First-principles data

[r²SCAN] Cd2 K2 S1 Se2 in C2/m: electron band mass = 0.23 m_0
[LDA] MgZn2InGaO6 in Pm: electron band mass = 0.21 m_0